Simulation summary

clean Ir(111), surface Ir atom (bonded to 9 Ir, and to C of the adsorbate; 0.1 Å above the adsorbate-free surface's top heavy atom; one of 2 alike) beside intact adsorbed C2H4, areal coverage of 0.98 per square nanometer | r²SCAN+rVV10 | shortest bond length Ir-Ir 2.70 Å | longest bond length Ir-Ir 2.76 Å | bond length Ir-C (to the adsorbate) 2.14 Å